First-principles data

Formula  Space group  Functional  Remark  Result  measured
ordered OsSi0.25Ge0.75  R3  DFT (r2SCAN)  -  E_onset (α = 10 μm⁻¹) 1.105 eV; reflectance at 589 nm 47.23 %; refractive index n (λ = 589 nm) 4.710; extinction coefficient k at 589 nm 1.760; refractive index n (λ = 193 nm) 3.226; extinction coefficient k at 193 nm 2.703  -
scandium niobate  Cmcm  hybrid DFT (HSE06)  -  E_onset (α = 10 μm⁻¹) 6.191 eV; reflectance at 589 nm 9.998 %; refractive index n (λ = 589 nm) 1.925; extinction coefficient k at 589 nm 0.000; refractive index n (λ = 193 nm) 2.765; extinction coefficient k at 193 nm 0.312  -
BaSrAgSb  F-43m  DFT (PBEsol)  -  E_onset (α = 10 μm⁻¹) 0.474 eV; reflectance at 589 nm 39.16 %; refractive index n (λ = 589 nm) 3.384; extinction coefficient k at 589 nm 1.740; refractive index n (λ = 193 nm) 0.933; extinction coefficient k at 193 nm 1.625  -
dilead molybdate  I4mm  BEEF-vdW  -  E_onset (α = 10 μm⁻¹) 2.437 eV; reflectance at 589 nm 22.00 %; refractive index n (λ = 589 nm) 2.767; extinction coefficient k at 589 nm 0.000; refractive index n (λ = 193 nm) 2.462; extinction coefficient k at 193 nm 1.409  Pb2MoO5 (C2/m): refractive index = 2.18 (single crystal, at 633 nm)
Lu4Te3O4  C2/m  hybrid DFT (HSE06)  doubtful: the k-mesh, or the interpolation on it, may be too coarse  E_onset (α = 10 μm⁻¹) 1.183 eV; reflectance at 589 nm 12.34 %; refractive index n (λ = 589 nm) 1.399; extinction coefficient k at 589 nm 0.793  -
Cu2CdGeS4  I-42m  hybrid DFT (HSE06)  -  E_onset (α = 10 μm⁻¹) 2.641 eV; reflectance at 589 nm 24.22 %; refractive index n (λ = 589 nm) 2.915; extinction coefficient k at 589 nm 0.242; refractive index n (λ = 193 nm) 2.726; extinction coefficient k at 193 nm 1.386  -
ordered ZrSe0.5S0.5  Pc  mTASK  -  E_onset (α = 10 μm⁻¹) 0.907 eV; reflectance at 589 nm 47.09 %; refractive index n (λ = 589 nm) 3.188; extinction coefficient k at 589 nm 2.562  -
SnPtS4  C2/m  hybrid DFT (HSE06)  -  E_onset (α = 10 μm⁻¹) 2.246 eV; reflectance at 589 nm 38.26 %; refractive index n (λ = 589 nm) 4.242; extinction coefficient k at 589 nm 0.074; refractive index n (λ = 193 nm) 2.232; extinction coefficient k at 193 nm 1.729  -